{"formula": "La3As2Se", "sg": "No. 71", "xc": "HSE06", "remark": "without LO-TO splitting", "maximum zone-center phonon frequency (no LO-TO splitting) [cm⁻¹]": 172}
{"formula": "Mo2GaC", "sg": "P-6m2", "xc": "PBEsol", "remark": "without LO-TO splitting", "maximum zone-center phonon frequency (no LO-TO splitting) [cm⁻¹]": 671}
{"formula": "BaAlP2O8", "sg": "No. 164", "xc": "r2SCAN", "remark": "without LO-TO splitting", "maximum zone-center phonon frequency (no LO-TO splitting) [cm⁻¹]": 1087}
{"formula": "CdZn3S3Te", "sg": "Cm", "case": "+3% uniaxial strain along [100]", "xc": "r2SCAN", "remark": "without LO-TO splitting", "maximum zone-center phonon frequency (no LO-TO splitting) [cm⁻¹]": 299}
{"formula": "SnZnSe2", "sg": "No. 186", "xc": "vdW-DF2", "remark": "without LO-TO splitting", "maximum zone-center phonon frequency (no LO-TO splitting) [cm⁻¹]": 209}
{"formula": "LaTiCu2Ga", "sg": "No. 119", "xc": "HSE06", "remark": "without LO-TO splitting", "maximum zone-center phonon frequency (no LO-TO splitting) [cm⁻¹]": 214}
{"formula": "Sn3S4Te2", "sg": "No. 164", "xc": "rVV10", "remark": "without LO-TO splitting", "maximum zone-center phonon frequency (no LO-TO splitting) [cm⁻¹]": 291}
{"formula": "CsCd4As3", "sg": "P4/mmm", "xc": "r2SCAN", "remark": "without LO-TO splitting", "maximum zone-center phonon frequency (no LO-TO splitting) [cm⁻¹]": 184}
{"formula": "TaNi2Al3", "sg": "No. 123", "xc": "PBEsol", "remark": "without LO-TO splitting", "maximum zone-center phonon frequency (no LO-TO splitting) [cm⁻¹]": 358}
{"formula": "GeAs2Te4", "sg": "No. 166", "case": "+2.4% biaxial strain in the (0001) plane", "xc": "r2SCAN+rVV10", "remark": "without LO-TO splitting", "maximum zone-center phonon frequency (no LO-TO splitting) [cm⁻¹]": 189}
{"formula": "hexagonal Pd2Ge", "xc": "PBEsol", "remark": "without LO-TO splitting", "maximum zone-center phonon frequency (no LO-TO splitting) [cm⁻¹]": 245}
{"formula": "zinc blende cadmium selenide", "sg": "No. 216", "case": "-3% uniaxial strain along [110]", "xc": "bond-order (force field)", "remark": "without LO-TO splitting", "maximum zone-center phonon frequency (no LO-TO splitting) [cm⁻¹]": 230, "lab value": "unstrained CdSe (zincblende, F-43m): zone-centre TO phonon 169 cm⁻¹ (300 K)"}
{"formula": "BaMgC2O6", "sg": "R-3", "xc": "HSE06", "remark": "without LO-TO splitting", "maximum zone-center phonon frequency (no LO-TO splitting) [cm⁻¹]": 1498}
{"formula": "Ta6Zn2AlIn3", "sg": "No. 107", "xc": "r2SCAN", "remark": "without LO-TO splitting", "maximum zone-center phonon frequency (no LO-TO splitting) [cm⁻¹]": 270}
{"formula": "KSnAs", "sg": "P3m1", "xc": "HSE06", "remark": "without LO-TO splitting", "maximum zone-center phonon frequency (no LO-TO splitting) [cm⁻¹]": 219}
{"formula": "hexagonal yttrium disilicide", "xc": "HISS", "remark": "without LO-TO splitting", "maximum zone-center phonon frequency (no LO-TO splitting) [cm⁻¹]": 440}